{"compound": "Ti5Si3", "space_group": "P63/mcm", "system": "Al substituting for Si, 1 in 18", "method": "r²SCAN", "DOS within ~0.4 eV of EF [states/eV per atom]": 0.639}
{"compound": "tetragonal Ir2CuO6", "space_group": "P4_2/mnm", "method": "vdW-DF-cx", "DOS within ~0.4 eV of EF [states/eV per atom]": 0.670}
{"compound": "Hf2Ti2VSe10", "system": "As substituting for Se (next to 1 Hf and 2 Ti) in a sheet, 5% As", "method": "GGA-PBEsol", "DOS within ~0.4 eV of EF [states/eV per atom]": 0.367}
{"compound": "gamma-Nb5Si3", "system": "rhodium atom occupying a silicon lattice site, substituted fraction x = 1/12", "method": "HISS", "DOS within ~0.4 eV of EF [states/eV per atom]": 0.440}
{"compound": "cubic CaMgAl4", "space_group": "F-43m", "system": "strontium atom occupying a calcium lattice site, substituted fraction x = 1/8", "method": "HSE", "remark": "doubtful", "DOS within ~0.4 eV of EF [states/eV per atom]": 0.454}
{"compound": "Sr2CaTcO6", "space_group": "I4/m", "method": "r²SCAN", "DOS within ~0.4 eV of EF [states/eV per atom]": 0.538}
{"compound": "tetragonal TiCu4ZnAl2", "space_group": "P4/mmm", "system": "gallium atom occupying a zinc lattice site, substituted fraction x = 1/4", "method": "SG4", "DOS within ~0.4 eV of EF [states/eV per atom]": 0.397}
{"compound": "tetragonal EuRhAl4Si2", "space_group": "P4/mmm", "method": "r²SCAN", "DOS within ~0.4 eV of EF [states/eV per atom]": 0.420, "spin polarization near the Fermi level [%]": 46.16, "maximum atom-resolved spin moment [μB]": 6.824}
{"compound": "V5As3", "space_group": "C2/c", "system": "P substituting for As (next to 2 As and 8 V), 1 in 12", "method": "HSE12s", "DOS within ~0.4 eV of EF [states/eV per atom]": 0.446}
{"compound": "Sc5SeS4", "space_group": "R-3m", "system": "Te substituting for Se, 1 in 4", "method": "r²SCAN", "DOS within ~0.4 eV of EF [states/eV per atom]": 0.530}
{"compound": "β-FeB4O7", "system": "manganese atom occupying an iron lattice site, substituted fraction x = 1/4", "method": "GGA-PBEsol", "DOS within ~0.4 eV of EF [states/eV per atom]": 0.190, "spin polarization near the Fermi level [%]": -99.76, "total spin magnetic moment of the cell [μB]": 17, "maximum atom-resolved spin moment [μB]": 4.228}
{"compound": "hexagonal Ti2CAs", "space_group": "P6_3/mmc", "system": "aluminum atom occupying an arsenic lattice site, x_Al = 5.56%", "method": "HSE", "DOS within ~0.4 eV of EF [states/eV per atom]": 0.420}